When the gas-phase reaction YCp3(PMe3) → YCp3 + PMe3 is calculated with ωB97M-V//PBE0-D3(BJ) (remark: not checked against measurements), the enthalpy of bond dissociation at 298 K is 88.4 kJ/mol, the G(products) − G(reactants) at 298 K and 1 bar is 37 kJ/mol, the G(products) − G(reactants) at 500 K and 1 bar is 2 kJ/mol and the G(products) − G(reactants) at 700 K and 1 bar is -33 kJ/mol.
When a stack of α-In2Se3-type In2S3 (fourfold side up), α-In2Se3-type In2S3 (fourfold side down) and α-In2Se3-type In2S3 (fourfold side down) (bottom to top) in AcBbA BcCaB CaAbC stacking (sites lettered from the bottom, anions in capitals) is calculated with r2SCAN+rVV10 (remark: not checked against measurements; rough, as the gap is nearly or fully closed), the interlayer gap d between layers 1 and 2 from the bottom, measured between facing atomic planes is 3.023 Å and the interlayer gap d between layers 2 and 3 from the bottom, measured between facing atomic planes is 2.982 Å.
When an As substitutional on Ge in rutile GeO₂ (charge -1, atom: Ge with 6 O at 1.84 to 1.93 Å, 2.9 Å from the defect) is calculated with PBEsol ΔSCF on r2SCAN geometries (remark: such values missed their lab check), the Ge 2p binding energy shift with respect to the pristine bulk is -0.53 eV.
When an O dangling bond (backed by one Si) with added H near the interface of SiO2 on Si(110) (5.8 Å from interface 1 on the amorphous SiO₂ side) is calculated with HSE06 hybrid DFT (remark: one site in one model; shallow levels aren't counted; a lower structure may be missing), the stable charge q for E_V ≤ E_F ≤ E_C of Si is 0.00 e.
When one vanadium atom on an unsupported 1H-phase MoSe₂ monolayer with one selenium vacancy on the upper side (activated state for permeation through the membrane) is calculated with r2SCAN+rVV10, the sheet deformation energy is 4.98 eV.
When a loss peak (mostly the O-H stretch of weakly hydrogen-bonded OH bonded to Si; the lower in wavenumber of 2 such) in the infrared difference spectrum (after less before, reacting groups only, field normal to the surface, 20 cm-1 line width) of the step O-HfCl3* + N2H4 → O-HfCl2(NHNH2)* + HCl (earlier: HfCl4 binds at O-H and loses Cl as HCl) on SiO₂(101) (α-cristobalite, 4.9 single silanols/nm²) (1.6 nm² surface cell) is calculated with r2SCAN+rVV10 (remark: not checked against measurements; the product may have lower forms), the IR intensity loss per cell (equivalent single line of the same peak height) is 110 km/mol.
We ran HSE06 on r2SCAN geometries on an In atom (bonded to 6 O; 2.71 Å from the defect) at interstitial H (charge +1; as a hydroxyl; nearest metals In at 2.5 Å, In at 2.7 Å, In at 2.7 Å, Ga at 2.7 Å and Ga at 2.8 Å) in amorphous InGaZnO₄ (a-InGaZnO₄) (remark: such values missed their lab check, which had only other elements; a learned potential made the glass) and found that its ¹¹⁵In quadrupolar coupling constant C_Q is 108 MHz.
When the elementary step ZnCl₂* → ZnCl* + Cl* on Zn-covered Rh(111) with 11.9 preadsorbed Zn atoms per nm² (supercell area of 1.01 nm²) is calculated with rev-vdW-DF2 (remark: this method missed its lab check on clean surfaces' barriers; the surface itself rearranges; the layer rearranges into a higher form than its reference, and a lower one may exist), the E_TS − E(separately adsorbed products) is 0.11 eV.
We ran HSE06 ΔSCF on r2SCAN+rVV10 geometries on a Cl atom (bonded to Si; Cl-Si 2.03 Å; one of 4 alike) of intact adsorbed Si2Cl6 on amorphous Al₂O₃ with a surface OH density of 7.2 nm⁻² (coverage 0.90 × 10¹⁴ cm⁻²) (remark: not checked against measurements; one small patch, and a learned potential made the glass; the surface is metastable, as it has a lower form; a bond of the surface opens) and found that its Cl 2p3/2 core-level shift with respect to Si-bound Cl in gaseous Si₂Cl₆ is -1.66 eV.
When a Mg substitutional on Hf neighboring a N substitutional on O in m-HfO₂ (energetically preferred configuration in each charge state) is calculated with r2SCAN meta-GGA (remark: its two charges lie on unlike sites or axes; not checked against measurements), the (0/+1) level relative to the valence band maximum is 1.26 eV, the pressure coefficient of ε(+1/0) − E_V is -9 meV/GPa and the pressure coefficient of the (+1/0) transition level relative to the conduction band, as depth below the CBM is 14 meV/GPa.
We ran scalar-relativistic Hartree-Fock on an isolated pair of neutral Nb and I atoms (lowest electronic state found, classical scattering by the repulsive part of the potential, by centre-of-mass energy) (remark: not checked against measurements) and found that its σ_MT(E = 100 eV) is 5.87 Å², its σ_MT(E = 300 eV) is 3.61 Å², its σ_MT(E = 1000 eV) is 1.93 Å² and its σ_MT(E = 3000 eV) is 1.04 Å².
When the gas-phase dissociative ionization e⁻ + SnH3Cl → SnH2Cl⁺ + H + 2 e⁻ is calculated with B2GP-PLYP-D3(BJ)//ωB97X-D3(BJ) (remark: not checked against measurements), the minimum energy thermochemically required for the reaction at 0 K is 10.88 eV.
We ran PBEsol (partly with r2SCAN force constants) + T-matrix and Boltzmann transport on substitutional Be in Ge (1×10²⁰ cm⁻³ of defects in the -2 charge state, neglecting phonon-carrier scattering) (remark: the same calculation in r2SCAN missed its lab check on dopants that give free carriers; from a small supercell, whose images affect the defect strongly; the host's gap nearly or wholly closes in this functional) and found that its lattice thermal conductivity at 300 K with defect scattering from the mass difference only is 43.7 W/m·K and its lattice thermal conductivity at 300 K with defect scattering from force-constant changes only is 43.9 W/m·K.
We ran r2SCAN+rVV10 on a pseudomorphic Pt overlayer on single-layer WS₂ (θ = 2 ML) and found that its work function is 5.73 eV, its min. distance, first deposited layer to substrate sulfur atoms is 2.27 Å, its average Bader charge of the first-layer atoms is 0.07 e, its magnitude of the topmost atomic layer's Hirshfeld magnetic moment per atom (spin only) is 0.55 μB and its top-layer ε_d relative to E_F is -1.80 eV.
When an interstitial P atom in ordered Hf₀.₅Zr₀.₅O₂ (P2₁) (ordered alloy) is calculated with HSE06 hybrid DFT (remark: a lower state may be missing; the guest may have taken a host atom's site; the host's gap may be too narrow; this method missed its lab check), the (-3/-1) level relative to the valence band maximum is 4.02 eV and the (-3/-1) level's depth below the conduction band minimum is 1.72 eV.
We ran rev-vdW-DF2 on r2SCAN+rVV10 geometries on one CO2 molecule in amorphous organosilicate dielectric (SiCOH) averaging 0.67 methyl groups per silicon atom (simulated as Si₂₇C₁₈O₄₅H₅₄) (at the bottleneck of one simulation cell, centered 2.02 Å from the nearest atom of the unperturbed glass, shortest guest–host contact O···H 2.14 Å) (remark: not checked against measurements; the glass is a bond-switching model) and found that its permeation barrier (highest point on the lowest-barrier path through the glass, relative to the free gas) is 0.43 eV and its diffusion activation energy E_D (maximum along the most favourable pathway through the glass, measured from the most stable site) is 0.66 eV.
When IrCp(CO)2 adsorbed on Ir(111) is calculated with r2SCAN+rVV10//rev-vdW-DF2 (remark: the same calculation in rev-vdW-DF2 missed its lab check on binding energies), the harmonic Gibbs free energy of adsorption at 10 Pa and 200 °C is -2.61 eV, the harmonic Gibbs free energy of adsorption at 10 Pa and 300 °C is -2.30 eV and the harmonic Gibbs free energy of adsorption at 10 Pa and 400 °C is -1.99 eV.
We ran RPBE ΔSCF on r2SCAN+rVV10 geometries on a surface Ti atom (bonded to 8 Si, and to N of the adsorbate; level with the adsorbate-free surface's top heavy atom; one of 2 alike) beside intact adsorbed benzotriazole on pristine (001) facet of C54-type TiSi₂ (coverage 0.64 × 10¹⁴ cm⁻²) (remark: its lab check passed, but had no case like this; the thin slab distorts; the surface is metastable, as it has a lower form; its calibration, in a metal, may not carry over) and found that its Ti 2p3/2 core-level binding energy (CLBE, Fermi-level reference, aligned to one measured peak) is 453.95 eV.
We ran r2SCAN-D4//ωB97X-D3(BJ) on the gas-phase oxygen transfer Ir(EtCp) + N2O → IrO(EtCp) + N2 (remark: the same calculation in ωB97M-V missed its lab check on transition metals' reaction enthalpies; strong spin-orbit coupling is left out) and found that its reaction enthalpy ΔH_r (298 K) is -463.4 kJ/mol.
We ran RPBE ΔSCF on r2SCAN+rVV10 geometries on an N atom (in C8H24N4Ta; bonded to 2 C and Ta; N-C 1.44 Å, N-Ta 2.07 Å) of reacted Ta(NMe2)5 (split into C8H24N4Ta (on Ru) and C2H6N (on Ru)) on bare Ru(0001) (coverage 0.99 per nm²) (remark: its lab check passed, but had no case like this; other products may be lower; the hole is probably overscreened in this small cell; a charge-transfer final state, so the main line may lie higher) and found that its N 1s core-level binding energy (CLBE, Fermi-level reference, aligned to one measured peak) is 397.98 eV.
We ran r2SCAN meta-GGA on a Ga atom (neighbours O at 1.81, 1.82 and 1.88 Å; H at 1.66 Å; nearest metal Ga at 3.01 Å; 1.66 Å from the defect) at an O vacancy holding two H (charge +2; as one H on metal and a hydroxyl; the missing O was bonded to 2 In and 1 Ga; nearest metals Ga at 1.9 Å, In at 2.3 Å, In at 2.3 Å, Ga at 3.6 Å and In at 3.7 Å) in amorphous In-Ga oxide (In:Ga = 1:1) (remark: not checked against measurements; a learned potential made the glass; without the cell's charged background, about 0.2 eV higher per unit of positive charge; with the core hole its sign may differ) and found that its initial-state Ga 1s binding energy relative to the average for gallium in the defect-free film is 0.44 eV and its initial-state Ga 1s core-level binding energy shift relative to the same atom in the defect-free structure is 0.57 eV.
When CH₃CHCH₂ adsorbed on Ni-terminated δ-Ni₂Si(100) (axes b < a < c) is calculated with detailed balance with unit sticking on rev-vdW-DF2 (remark: this method missed its lab check on binding energies), the desorption rate constant at 200 °C, log10(k/s⁻¹) is 3.0, the desorption rate constant at 300 °C, log10(k/s⁻¹) is 5.4 and the desorption rate constant at 400 °C, log10(k/s⁻¹) is 7.0.
When a metal-ferroelectric-metal stack of (001)-oriented P4mm PbZr₀.₅Ti₀.₅O₃ and Pt(001) electrodes at zero bias (17 cation planes thick, ending in (Zr,Ti)O2, ordered alloy, fcc Pt strained to fit the film, abrupt single-domain model) is calculated with LDA on r2SCAN+rVV10 geometries (remark: the same calculation in r2SCAN+rVV10 missed its lab check; includes any change in the interface's bonding), the electron barrier with polarization pointing away from the electrode minus that with it pointing toward the electrode is 0.41 eV.
When a Ru substitutional on Al in Al₃Sc (Pm-3m) is calculated with DFT (PBEsol) (remark: not checked against measurements), the relative formation energy of Ru (most stable site = 0) under extreme Al-rich conditions, at which a native defect forms at no energy cost is 0.56 eV, the relative formation energy of Ru (most stable site = 0) under extreme Sc-rich conditions, at which a native defect forms at no energy cost is 0.00 eV and the formation energy relative to the most stable Ru site, at the midpoint of the chemical potential range is 0.00 eV.